Q: What does r2SCAN meta-GGA give for Si (Ia-3)?
A: The G_VRH is 77.46 GPa, the E_VRH is 181.9 GPa, the total-energy difference E − E_Cmcm is 77.46 meV atom⁻¹, the VRH Poisson's ratio is 0.174, the calculated Vickers hardness (empirical relation) is 11.70 GPa and the polycrystalline longitudinal sound velocity is 8.785 km s⁻¹.
As measured, Si (Fd-3m) has a shear modulus of 65 GPa, a Poisson's ratio of 0.23 (polycrystal) and a Knoop hardness of 1100 kgf/mm², or 10.79 GPa (298 K). As measured, Si (cubic, Fd-3m) has a longitudinal speed of sound of 9 km/s. As measured, Si (diamond cubic, Fd-3m) has a Young's modulus of 179 GPa (298 K).

Q: What does PET-MAD-S 1.6 (machine-learned potential) give for Ag₂CaBaSi₂ (Pmm2, No. 25)?
A: The G_VRH is 20.55 GPa and the E_VRH is 54.34 GPa.

Q: What does r2SCAN meta-GGA give for wurtzite-stannite SnZnAg₂S₄?
A: The G_VRH is 17.66 GPa, the E_VRH is 48.27 GPa, the VRH Poisson's ratio is 0.367, the polycrystalline longitudinal sound velocity is 4.194 km s⁻¹ and the polycrystalline transverse sound velocity is 1.923 km s⁻¹.

Q: What does SevenNet-l3i5 (machine-learned potential) give for PdHfSi₂ (Pmma, No. 51)?
A: The G_VRH is 40.10 GPa, the E_VRH is 108.1 GPa, the VRH Poisson's ratio is 0.348, the polycrystalline longitudinal sound velocity is 4.489 km s⁻¹, the polycrystalline transverse sound velocity is 2.165 km s⁻¹ and the Debye temperature derived from elastic moduli is 284.3 K.